Computed values

Q: What does PBEsol+SOC give for ScGdSi (space group I4/mmm)?
A: The calculated E$_{g}$ is 0.00 eV.

Q: What does PBEsol+D3(BJ) give for ordered BCl$_{1.5}$I$_{1.5}$ (space group P$\bar{6}$) (under an applied pressure of 1.5 GPa)?
A: The calculated E$_{g}$ is 2.37 eV.

Task: estimate the DFT-PBEsol result for NiSr$_{3}$As$_{2}$O$_{9}$ (space group P$\bar{3}$m1) (cell parameters taken from Sr$_{3}$NiSb$_{2}$O$_{9}$).
Answer: calculated E$_{g}$ 0.00 eV

Q: What does DFT-HSE06 give for Cu2ZnSnS4 (space group Pm)?
A: The calculated E$_{g}$ is 0.41 eV.

Task: estimate the DFT-HSE06 result for MnScCsI$_{6}$ (space group P312) ((0001) biaxial strain, ε = -3%).
Answer: calculated E$_{g}$ 3.14 eV

Task: estimate the DFT-r2SCAN result for PtAgKF$_{6}$ (space group P312).
Answer: calculated E$_{g}$ 2.34 eV

Task: estimate the OFR2 result for TaZrHfSe$_{6}$ (space group P3m1) ((0001) biaxial strain, ε = -0.5%).
Answer: calculated E$_{g}$ 0.00 eV

Task: estimate the rev-vdW-DF2 result for MoTiS$_{2}$Te$_{2}$ (space group P$\bar{6}$m2) (under biaxial strain of +2.25% in the (0001) plane, other dimensions fixed).
Answer: calculated E$_{g}$ 0.00 eV

Q: What does BEEF-vdW give for In$_{3}$AgSb$_{3}$ (space group I4mm) (under an applied pressure of 6 GPa)?
A: The calculated E$_{g}$ is 0.00 eV.

Task: estimate the DFT-HSE06 result for ZrRe$_{3}$S$_{4}$Te$_{4}$ (space group R3m).
Answer: calculated E$_{g}$ 0.00 eV

Task: estimate the DFT-HSE06 result for GaY$_{2}$CdO (space group P4/mmm).
Answer: calculated E$_{g}$ 0.00 eV

Q: What does rVV10 give for C$_{10}$H$_{8}$Br$_{2}$Cl$_{2}$N$_{2}$Pd (space group P$\bar{1}$)?
A: The calculated E$_{g}$ is 2.31 eV.

Task: estimate the PBEsol+DMFT result for AgPd$_{2}$RhMg$_{4}$ (space group R$\bar{3}$m) ((11$\bar{2}$0) biaxial strain, ε = -1.5%).
Answer: calculated E$_{g}$ 0.00 eV

Q: What does DFT-HSE06 give for Ca3Ag2Al (space group P4/mmm)?
A: The calculated E$_{g}$ is 0.00 eV.

Q: What does optB88-vdW give for TiHf$_{2}$SiO$_{8}$ (space group P2/m) (under an applied pressure of 9 GPa)?
A: The calculated E$_{g}$ is 2.17 eV.

Task: estimate the DFT-HSE06 result for Mg3BN3 (space group P4/mmm).
Answer: calculated E$_{g}$ 1.33 eV

Task: estimate the WC result for SnP (space group R$\bar{3}$m).
Answer: calculated E$_{g}$ 0.00 eV

Task: estimate the DFT (LDA) result for GaBiSe2Te (space group P3m1) (+1.6% biaxial strain in the (0001) plane).
Answer: calculated E$_{g}$ 0.00 eV

Q: What does DFT-r2SCAN give for Pb$_{2}$ZnMg$_{3}$S$_{4}$Se$_{2}$ (space group P1) ((001) biaxial strain, ε = +1.5%)?
A: The calculated E$_{g}$ is 2.24 eV.

Task: estimate the PBEsol+SOC result for Al$_{4}$Ag$_{2}$PtIr (space group P4mm).
Answer: calculated E$_{g}$ 0.00 eV

Task: estimate the DFT-HSE06 result for LaSrAsSe (space group P2$_{1}$/m).
Answer: calculated E$_{g}$ 1.32 eV

Task: estimate the PBE0 result for CaSrRb$_{2}$AsP (space group Pm) (-1.5% uniaxial strain parallel to [100]).
Answer: calculated E$_{g}$ 2.45 eV

Task: estimate the HISS result for Fe3B (space group Pnma) (+2% biaxial strain in the (010) plane, other dimensions held).
Answer: calculated E$_{g}$ 0.00 eV

Q: What does r²SCAN0 give for C26H16Te2 (space group P21/c)?
A: The calculated E$_{g}$ is 3.45 eV.